Computed values

Crystal & System & Theory & Remark & Result \\
\hline
Al vacancy near the SiO$_2$/polar-Al$_{0.25}$Ga$_{0.75}$N interfaces & 5.8 Å into the Al0.25Ga0.75N from interface 1, the metal face, (0001), of Al0.25Ga0.75N against SiO2, at a site bonded to 4 N & TASK & one site in one model; the defect moves or rebonds away from this site; not converged with the cell's size; an unsure charge correction; the same calculation in HSE06 missed its lab check & (+3/0) charge transition level above the VBM of Al$_{0.25}$Ga$_{0.75}$N 0.49 eV \\
Si DB (3 N back-bonds) with P on the Si site, Si$_3$N$_4$ on polar Al$_{0.25}$Ga$_{0.75}$N, near-interface & 5.1 Å into the amorphous Si3N4 from interface 2, the N face, (000-1), of Al0.25Ga0.75N against Si3N4 & TASK & one site in one model; a metastable level in HSE06; the glass itself may hold the carrier; a nearby site is lower; a lower state of another sort isn't counted; the same calculation in HSE06 missed its lab check & (+1/0) charge transition level above the VBM of Al$_{0.25}$Ga$_{0.75}$N 0.87 eV \\